* amorphous InGaZnO4, Zn atom (bonded to 4 O; 3.33 Å from the defect) at an O vacancy (charge 0; the missing O was bonded to 2 In, 1 Ga and 1 Zn; nearest metals Ga at 1.4 Å, In at 2.0 Å, Zn at 2.5 Å, In at 2.7 Å and Zn at 3.2 Å): HSE06 on r2SCAN geometries (remark: such values missed their lab check; a learned potential made the glass) nuclear quadrupole coupling constant C_Q of ⁶⁷Zn 19.8 MHz
* In-Ga-Zn oxide (amorphous, 1:3:6 metal atomic ratio), Zn atom (bonded to 4 O; 3.36 Å from the defect) at an O vacancy (charge +2; the missing O was bonded to 1 Ga and 3 Zn; nearest metals Zn at 2.2 Å, Ga at 2.5 Å, Zn at 2.6 Å, Zn at 2.7 Å and Zn at 3.4 Å): HSE06 on r2SCAN geometries (remark: such values missed their lab check; a learned potential made the glass) nuclear quadrupole coupling constant C_Q of ⁶⁷Zn 38.1 MHz
* amorphous In-Zn-O with In:Zn = 1:3, Zn atom (bonded to 4 O at 1.92 to 2.05 Å), pristine, quenched model 3: HSE06 on r2SCAN geometries (remark: such values missed their lab check; a learned potential made the glass) nuclear quadrupole coupling constant C_Q of ⁶⁷Zn 27.6 MHz
* amorphous In-Ga-Zn oxide (In:Ga:Zn = 1:1:2), Zn atom (bonded to 4 O; 2.58 Å from the defect) at an O vacancy (charge +2; the missing O was bonded to 2 Ga and 1 Zn; nearest metals Zn at 1.9 Å, Ga at 2.2 Å, Zn at 2.5 Å, Zn at 2.6 Å and Ga at 2.9 Å): r²SCAN (remark: such values missed their lab check; a learned potential made the glass; includes a lasting rearrangement of the glass) nuclear quadrupole coupling constant C_Q of ⁶⁷Zn 24.0 MHz, ηQ 0.37
* In-Ga-Zn oxide (amorphous, 1:1:4 metal atomic ratio), Zn atom (bonded to 4 O; 3.22 Å from the defect) at an O vacancy holding two H (charge 0; as two H on metals; the missing O was bonded to 4 Zn; nearest metals Zn at 1.9 Å, Zn at 2.0 Å, Zn at 2.1 Å, Zn at 2.1 Å and Zn at 3.7 Å): HSE06 on r2SCAN geometries (remark: such values missed their lab check; a learned potential made the glass; includes a lasting rearrangement of the glass) nuclear quadrupole coupling constant C_Q of ⁶⁷Zn -20.5 MHz